## cubic V3HfC4 [Pm-3m]
r2SCAN results
remark: without LO-TO splitting
maximum zone-center phonon frequency (no LO-TO splitting): 801 cm^-1